Au3BiSe4 (space group I-42m, No. 121), on the lattice of Ag3BiSe4 by DFT-LDA -> density of states within about 0.2 eV of the Fermi level 0.662 states/eV per atom